{"formula": "m-HfO₂", "case": "La_Hf–Ta_Hf complex, charge +1, spin 1/2, about C1 symmetry, nucleus: Ta with 7 O at 1.89 to 2.23 Å, part of the defect, 3.91 Å from the atom with the most spin", "xc": "PBEsol on HSE06 geometries", "remark": "transition-metal guests' couplings missed their lab check; the isotropic part lacks core polarization", "A_dip(¹⁸¹Ta) (A∥ = A_iso + 2A_dip) [MHz]": 0.06}
{"formula": "HfZrO4", "sg": "Pc", "case": "Al on Zr's site next to Ta on Hf's site, polar orthorhombic phase, Hf and Zr in alternate (001) planes, charge +1, spin 1/2, about C1 symmetry, nucleus: Ta with 7 O at 1.93 to 2.22 Å, part of the defect, 3.25 Å from the atom with the most spin", "xc": "PBEsol on HSE06 geometries", "remark": "transition-metal guests' couplings missed their lab check; a lower, rearranged state exists; the isotropic part lacks core polarization", "A_dip(¹⁸¹Ta) (A∥ = A_iso + 2A_dip) [MHz]": 0.66}